{"formula": "Rh", "sg": "No. 225", "case": "(110)[1-10] shear loading, all other σ_ij = 0", "xc": "RPBE", "remark": "not checked against measurements; in r2SCAN an instability sets in before the peak", "engineering shear strain at peak shear stress [%]": 22.5}
{"formula": "amorphous mixed oxide of indium, gallium and zinc in the atomic proportions 2:1:2", "case": "O atom (bonded to 1 In and 2 Zn at 1.89 to 2.05 Å), quenched, defect-free, sample ID 5", "xc": "r²SCAN", "remark": "such values missed their lab check; a learned potential made the glass", "¹⁷O quadrupolar coupling constant C_Q [MHz]": 5.90, "electric-field-gradient (EFG) asymmetry η": 0.34}
{"formula": "RuSi", "sg": "Pm-3m", "case": "Fe migration by the vacancy mechanism, on Ru's site, paired with a vacancy of Ru", "xc": "r²SCAN", "Bader charge of Fe in the lowest-energy configuration [e]": -0.34, "Fe magnetic moment in the lowest-energy configuration [Bohr magnetons]": 0.25, "ΔV_rel (ground state) [Å^3]": -9.9, "d_min(Fe-Si) in the lowest-energy configuration [angstrom]": 2.41, "d_min(Fe-Ru) in the lowest-energy configuration [angstrom]": 2.88}
{"formula": "amorphous InGaZnO4", "case": "Zn atom (bonded to 4 O; 3.35 Å from the defect) at interstitial H (charge +1; as a hydroxyl; nearest metals In at 2.5 Å, Zn at 2.5 Å, Zn at 2.5 Å, Ga at 2.8 Å and Zn at 3.1 Å)", "xc": "LAK on r2SCAN geometries", "remark": "such values missed their lab check; a learned potential made the glass", "⁶⁷Zn C_Q [MHz]": -29.7}
{"formula": "IrSi", "sg": "No. 62", "case": "Pd diffusion by exchange with a vacancy, Ir-site species + V_Ir pair, cell setting with b < a < c", "xc": "optB86b-vdW on r2SCAN geometries", "remark": "not checked against measurements; an upper bound; activation energies built on it missed their lab check", "migration barrier E_m (∥ [010]) [eV]": 2.90, "upper bound on E_m for in-plane migration in (100) [eV]": 2.96, "upper limit on the migration energy for diffusion in all three dimensions [eV]": 3.00, "energy of the highest solute–vacancy exchange transition state above the lowest-energy solute–vacancy pair [eV]": 2.90}
{"formula": "α-cristobalite SiO2(101) with 4.9 single silanols per nm²", "case": "band of the O-H stretch of hydrogen-bonded OH bonded to Si (the highest in wavenumber of 3 such; one mode per cell) at the reacting site after the step O-H* + Si(nPr)(OMe)3 → O-Si(OMe)3* + C3H8, 1.6 nm² cell", "xc": "rev-vdW-DF2", "remark": "not checked against measurements; the product may have lower forms", "IR intensity per cell with the field normal to the surface [km/mol]": 10}
{"formula": "MnCl2(10-14)", "case": "reaction Mn(NMe2)2* → Mn vacancy + Mn(NMe2)2(g) at a top Mn atom (originally bonded to 5 Cl), 1.58 nm² cell", "xc": "rev-vdW-DF2//r2SCAN+rVV10", "remark": "not checked against measurements", "energy to desorb the etch product [eV]": 2.74}
{"formula": "WSe2", "case": "W primary knock-on atom (PKA), 2H phase, CN = 6 (Se), 150-atom supercell, T = 0 K, r2SCAN+rVV10 lattice parameters, v₀ ∥ [-1 0.52 0.48 0.11], 36° from a bond axis, miss distance 0.9 Å to the W atom 3.2 Å ahead, single MD trajectory, 51.4 eV PKA", "xc": "r2SCAN molecular dynamics", "PKA displacement magnitude Δr(t = 1058.43 fs) [angstrom]": 0.90}